DFT results

| Crystal | Space group | Case | Theory | Calculated energy gap [eV] |
|---|---|---|---|---|
| C7H9N | Fdd2, orthorhombic | - | HSE06+D3 | 5.33 |
| Au2K2Se4Ti | C222, orthorhombic | with the lattice vectors of K2Ag2TiSe4 | B3PW91 | 1.91 |